Simulation summary

optB88-vdW//r2SCAN+rVV10 predicts that the reaction Ru(EtCp)(dmpd) → C14H19Ru* + H* (by C-H scission; Ru(EtCp)(dmpd) = (2,4-dimethylpentadienyl)(ethylcyclopentadienyl)ruthenium) at a full inhibitor layer of acetylacetone (enol) (bound by Hacac → C5H7O2* + ½ H2; 2.7 per nm²), less one molecule per cell, on clean Cu(111) surface (1.48 nm² cell) (remark: not checked against measurements; the inhibitors move aside, over an unknown barrier) has an E_TS relative to the separated reactants of 0.48 eV, a surface reaction barrier starting from the adsorbed state of 1.79 eV, an increase in TS energy caused by the inhibitor, relative to the uninhibited surface, each at its best site of 0.30 eV and a ΔE, separated reactants → adsorbed products of -0.33 eV.

r2SCAN+rVV10 gives the reaction Mo(CO)6 → Mo(CO)5* + CO* at a full inhibitor layer of butyltrihydroxysilane (bound by Si(nBu)(OH)3 → SiC4H11O3* + ½ H2; 5.6 per nm²) on TiN (100), bare (1.78 nm² cell) (remark: not checked against measurements; a structure isn't fully relaxed; a surface atom is drawn up, over an unknown barrier; from a constrained structure, not a true saddle; its electronic state is in doubt) an E_TS relative to the separated reactants of 9.36 eV, a surface reaction barrier starting from the adsorbed state of 9.68 eV and an increase in TS energy caused by the inhibitor, relative to the uninhibited surface, each at its best site of 10.44 eV.